DFT results

Within transition-state theory on HSE06-D3(BJ)//r2SCAN+rVV10, the reaction Si-H* + HfCl4 → Si-Cl* + HfHCl3 on (101) face of α-cristobalite (SiO2) bearing 4.9 silicon–hydrogen bonds per square nanometer (in-plane cell area 1.63 nm², pressure of the gas 10 Pa) (remark: r2SCAN+rVV10 missed its lab check on sticking probabilities) is found to have a log10 of the net turnover frequency in s⁻¹ at 150 °C, neglecting competing reactions of -7.4, a log10 of the net turnover frequency in s⁻¹ at 250 °C, neglecting competing reactions of -6.1, a log10 of the net turnover frequency in s⁻¹ at 350 °C, neglecting competing reactions of -5.2 and a log10 of the net turnover frequency in s⁻¹ at 450 °C, neglecting competing reactions of -4.5.